{"compound": "CrAl2Ga2", "space_group": "Fmmm, No. 69", "method": "SCAN", "remark": "doubtful: the cell and its end members may not have kept one structure", "ΔE_mix vs. Im-3m CrGa4 and Im-3m CrAl4 [meV atom⁻¹]": -2.160}